Calculated properties

Within r2SCAN, an O atom (bonded to 2 In and 1 Zn; 3.45 Å from the defect) at an O vacancy (charge 0; the missing O was bonded to 2 In and 2 Zn; nearest metals Zn at 1.8 Å, In at 1.9 Å, Zn at 2.2 Å, In at 2.5 Å and In at 2.9 Å) in a-InGaZnO (In:Ga:Zn = 2:1:2) (remark: such values missed their lab check; a learned potential made the glass; it may ionize in a larger cell) is found to have a C_Q(¹⁷O) of 3.89 MHz and an EFG asymmetry parameter η of 0.75. Within ωB97M-V/C-PCM//B3LYP-D4, the aqueous cleavage of the B-N bond of B(NH2)(OH)-NHB(NH2)2 (a cluster model of boron nitride) by OH⁻ (3 further explicit waters, etchant at 1 mol/L, associative path) (remark: this method missed its lab check) is found to have a free energy of the product complex with respect to the isolated reactants at 25 °C of -5.7 kJ/mol. A surface Ti atom (bonded to 5 N, and to F of the adsorbate; 0.1 Å above the adsorbate-free surface's top heavy atom; one of 2 alike) beside reacted XeF2 (split into Xe (on Ti) and 2 × F (on Ti)) on clean (100) surface of TiN (at a coverage of 0.86/nm²) was studied in r2SCAN ΔSCF on r2SCAN+rVV10 geometries (remark: its lab check passed, but had no case like this; its calibration, in a metal, may not carry over; other products may be lower), where its Ti 2p3/2 core-electron binding energy (CEBE) from EF on a scale anchored to one measured line equals 455.65 eV. The reaction O-H* + MoO2Cl2 → O-MoO2Cl* + HCl at a full inhibitor layer of ethanethiol (bound by EtSH + OH* → C2H5S* + H2O; 4.5 per nm²) on amorphous Al2O3 with 7.2 OH per nm² (1.11 nm² cell, gas at 10 Pa) was studied in transition-state theory on rev-vdW-DF2//r2SCAN+rVV10 (remark: not checked against measurements; an unconfirmed saddle; one patch of a glass that a learned potential made; the separated products may be too high; the slab has a lower form; with estimated vibrations), where its log10 of the net rate per site in s⁻¹ at 250 °C, ignoring competing reactions equals -8.2, its log10 of the net rate per site in s⁻¹ at 400 °C, ignoring competing reactions equals -6.7 and its log10 of the net rate per site in s⁻¹ at 550 °C, ignoring competing reactions equals -5.8. Within DD-PBE0 on HSE06 geometries, an O-site vacancy in wurtzite zinc monoxide (charge +1, spin 1/2, about C3v symmetry, nucleus: Zn with 3 O at 1.93 to 1.94 Å, with the most spin, mean of 3 alike) (remark: this charge is never the stable one; the isotropic part lacks core polarization) is found to have an isotropic hyperfine coupling constant of ⁶⁷Zn of 68.1 MHz and a b(⁶⁷Zn) (hyperfine convention A∥ = a + 2b) of 5.61 MHz. An O atom (bonded to 1 In and 3 Zn; 3.43 Å from the defect) at interstitial H (charge -1; as a hydroxyl; nearest metals Zn at 2.4 Å, Ga at 2.4 Å, Zn at 2.6 Å, Ga at 2.9 Å and Zn at 3.2 Å) in a-InGaZnO (In:Ga:Zn = 1:3:6) was studied in HSE06 on r2SCAN geometries (remark: such values missed their lab check; a learned potential made the glass; it may ionize in a larger cell; metals trap two of the electrons, and in HSE06 such forms are almost never as stable as charge +1), where its C_Q(¹⁷O) equals 2.06 MHz. Within B2GP-PLYP-D3(BJ)//ωB97X-D3(BJ), the gas-phase ion-pair formation e⁻ + IrCp(CO)(NH3) → Ir(CO)(NH3)⁺ + Cp⁻ + e⁻ (remark: not checked against measurements) is found to have a thermochemical threshold Eth(0 K) of 8.99 eV. Within transition-state theory on ωB97M-V//r2SCAN+rVV10, the reaction Mo(CO)6 → MoC6O6(CH3)* (in which the surface's Si-C bond parts, with what it took from the surface in brackets) on amorphous SiO2 with Si-bound CH3 groups at an areal density of 4.1 nm⁻² (surface cell area 1.45 nm², p = 10 Pa) (remark: r2SCAN+rVV10 missed its lab check on sticking probabilities; may include the release of crowding strain; one patch of a glass that a learned potential made; the slab may have a lower form; with estimated vibrations) is found to have a log10 of the net rate per site in s⁻¹ at 150 °C, ignoring competing reactions of -39.3, a log10 of the net rate per site in s⁻¹ at 250 °C, ignoring competing reactions of -31.6, a log10 of the net rate per site in s⁻¹ at 350 °C, ignoring competing reactions of -26.4 and a log10 of the net rate per site in s⁻¹ at 450 °C, ignoring competing reactions of -22.6. The etch step (*Si)SiH2Cl → *SiCl + SiH2(g) (SiH2 leaving) on H-terminated Si(111) (one H per surface Si atom) (1.15 nm² surface cell) was studied in HSE06-D3(BJ)//r2SCAN+rVV10 with a ωB97M-V cluster correction (remark: r2SCAN+rVV10 missed its lab check on desorption), where its reaction energy ΔE with the products at infinite separation equals 2.69 eV. a freestanding (101)-oriented tetragonal HfO2 (P42/nmc) thin film with a thickness of 6 cation layers (indices defined for lattice constants 3.6, 3.6, 5.2 Å, nothing adsorbed) was studied in r2SCAN on r2SCAN+rVV10 geometries (remark: not checked against measurements), where its surface energy per unit area (mean of both faces) equals 1.32 J/m², its energy difference E − Em (m: bulk monoclinic P21/c phase) equals 453.9 meV per cation, its parent-crystal ΔE vs. bulk monoclinic (P21/c) equals 147.5 meV per cation and its magnitude of the vacuum potential step across the slab equals 0.00 eV. Within one-shot HSE06 on r2SCAN+rVV10 orbitals and geometries, a freestanding (100)-oriented tetragonal ZrO2 (P42/nmc) thin film with a thickness of 7 cation layers (indices defined for lattice constants 3.6, 3.6, 5.2 Å, nothing adsorbed) (remark: this method missed its lab check; the k-mesh can miss a band edge) is found to have an ionisation potential from the bulk valence band maximum averaged over the two faces of 6.85 eV. CH2C(CH)NCH surface species on a CoSi2(111) slab with silicon termination was studied in r2SCAN+rVV10//rev-vdW-DF2 (remark: the same calculation in rev-vdW-DF2 missed its lab check), where its E_form (ref. CH4(g), NH3(g), H2(g)) equals 5.57 eV.